Benchmark for orthorhombic perovskite NdVO3

Density. Calculations give 6.84 g/cm³ with HSE, 6.84 g/cm³ with r²SCAN, 6.85 g/cm³ with r2SCAN+U+rVV10 and 6.79 g/cm³ with r2SCAN+U. In the lab it is 6.868 g/cm³ (perovskite, from unit-cell volume).